We ran HSE06 (partly with r2SCAN force constants) + T-matrix and Boltzmann transport on O-site Si in beta-Ga2O3 (threefold (two tetrahedral Ga neighbors) O site, neutral, Si relaxed off the site, averaged over directions) (remark: the same calculation in r2SCAN missed its lab check) and found that its threshold defect concentration (lowering the lattice thermal conductivity at 300 K by 10%) is 3.8e+19 cm⁻³ and its threshold defect concentration (lowering the lattice thermal conductivity at 300 K by 50%) is 7.1e+20 cm⁻³.

When Fe at an interstitial site in wurtzite InN (P63mc) (charge +2, 4 unpaired electrons, no free-carrier scattering, averaged over directions) is calculated with HSE06 (partly with r2SCAN force constants) + T-matrix and Boltzmann transport (remark: the same calculation in r2SCAN missed its lab check on dopants that give free carriers; the defect's scattering is probably a little low; leaves out scattering by the defect's spin or reorientation), the threshold defect concentration (lowering the lattice thermal conductivity at 300 K by 10%) is 3.7e+18 cm⁻³ and the threshold defect concentration (lowering the lattice thermal conductivity at 300 K by 50%) is 6e+19 cm⁻³.

When Rh on In's site in ZnInGaO4 (R3m) (ordered model, neutral, averaged over directions) is calculated with PBEsol (partly with r2SCAN force constants) + T-matrix and Boltzmann transport (remark: the same calculation in r2SCAN missed its lab check; the real, disordered material conducts heat much less well), the threshold defect concentration (lowering the lattice thermal conductivity at 300 K by 10%) is 2.2e+20 cm⁻³.

When In on Zn's site in ZnTe (F-43m) (charge +1, no free-carrier scattering) is calculated with HSE06 (partly with r2SCAN force constants) + T-matrix and Boltzmann transport (remark: the same calculation in r2SCAN missed its lab check on dopants that give free carriers; the defect's scattering is probably a little low; the change in the bonds probably reaches beyond the atoms calculated), the threshold defect concentration (lowering the lattice thermal conductivity at 300 K by 10%) is 8.5e+19 cm⁻³.

When Al-site Ta in alpha-Al2O3 (R-3c) (neutral, 2 unpaired electrons, averaged over directions) is calculated with r2SCAN + T-matrix and Boltzmann transport (remark: this method missed its lab check; leaves out scattering by the defect's spin or reorientation; may not be converged in the phonon mesh), the threshold defect concentration (lowering the lattice thermal conductivity at 300 K by 10%) is 1e+19 cm⁻³ and the threshold defect concentration (lowering the lattice thermal conductivity at 300 K by 50%) is 1.9e+20 cm⁻³.

When Mg at an interstitial site in zinc-blende InAs (charge +2, no free-carrier scattering) is calculated with HSE06 (partly with r2SCAN force constants) + T-matrix and Boltzmann transport (remark: the same calculation in r2SCAN missed its lab check on dopants that give free carriers; the defect's scattering is probably a little low), the threshold defect concentration (lowering the lattice thermal conductivity at 300 K by 10%) is 1.9e+19 cm⁻³ and the threshold defect concentration (lowering the lattice thermal conductivity at 300 K by 50%) is 3.4e+20 cm⁻³.

When C at an interstitial site in zinc-blende GeSi (ordered model, charge +1, 1 unpaired electron, no free-carrier scattering) is calculated with HSE06 (partly with r2SCAN force constants) + T-matrix and Boltzmann transport (remark: the same calculation in r2SCAN missed its lab check on dopants that give free carriers; leaves out scattering by the defect's spin or reorientation; from a small supercell, whose images affect the defect strongly; the real, disordered material conducts heat much less well), the threshold defect concentration (lowering the lattice thermal conductivity at 300 K by 10%) is 1.9e+18 cm⁻³ and the threshold defect concentration (lowering the lattice thermal conductivity at 300 K by 50%) is 4e+19 cm⁻³.

When Au at an interstitial site in cubic InP (F-43m) (charge +1, no free-carrier scattering) is calculated with r2SCAN + T-matrix and Boltzmann transport (remark: this method missed its lab check on dopants that give free carriers; the defect's scattering is probably a little low), the threshold defect concentration (lowering the lattice thermal conductivity at 300 K by 10%) is 9e+17 cm⁻³ and the threshold defect concentration (lowering the lattice thermal conductivity at 300 K by 50%) is 1.6e+19 cm⁻³.

We ran HSE06 (partly with r2SCAN force constants) + T-matrix and Boltzmann transport on O-site As in m-ZrO2 (threefold O site, charge +5, As relaxed off the site, like an interstitial beside a vacancy, no free-carrier scattering, averaged over directions) (remark: the same calculation in r2SCAN missed its lab check on dopants that give free carriers; the defect's scattering is probably a little low; the host's anharmonic force constants fit less well than usual) and found that its threshold defect concentration (lowering the lattice thermal conductivity at 300 K by 10%) is 1.7e+19 cm⁻³ and its threshold defect concentration (lowering the lattice thermal conductivity at 300 K by 50%) is 2.8e+20 cm⁻³.

When Sn-site Fe in rutile SnO2 (P42/mnm) (charge -1, 5 unpaired electrons, no free-carrier scattering, averaged over directions) is calculated with HSE06 (partly with r2SCAN force constants) + T-matrix and Boltzmann transport (remark: the same calculation in r2SCAN missed its lab check on dopants that give free carriers; the defect's scattering is probably a little low; leaves out scattering by the defect's spin or reorientation), the threshold defect concentration (lowering the lattice thermal conductivity at 300 K by 10%) is 1.3e+20 cm⁻³.

When Co at an interstitial site in zinc-blende GaAs (F-43m) (charge +1, 2 unpaired electrons, no free-carrier scattering) is calculated with HSE06 (partly with r2SCAN force constants) + T-matrix and Boltzmann transport (remark: the same calculation in r2SCAN missed its lab check on dopants that give free carriers; the defect's scattering is probably a little low; leaves out scattering by the defect's spin or reorientation), the threshold defect concentration (lowering the lattice thermal conductivity at 300 K by 10%) is 3.4e+19 cm⁻³ and the threshold defect concentration (lowering the lattice thermal conductivity at 300 K by 50%) is 5e+20 cm⁻³.

When Si-site Y in 4H-SiC (P63mc) (4H polytype, quasi-cubic (k) Si site, neutral, 1 unpaired electron, averaged over directions) is calculated with r2SCAN + T-matrix and Boltzmann transport (remark: this method missed its lab check; leaves out scattering by the defect's spin or reorientation; rough, as its electronic state depends on the k-points), the threshold defect concentration (lowering the lattice thermal conductivity at 300 K by 10%) is 1.4e+18 cm⁻³ and the threshold defect concentration (lowering the lattice thermal conductivity at 300 K by 50%) is 3.2e+19 cm⁻³.